DFT results

| crystal | case | theory | remark | segregation energy from substitutional solution in bulk copper (negative when the solute is bound) [eV] |
|---|---|---|---|---|
| S at the Σ17 (410)[001] symmetric tilt grain boundary in fcc Cu | most stable interstitial site that displaces no host atom, one solute atom per 0.79 nm² | r2SCAN | this method missed its lab check | -0.63 |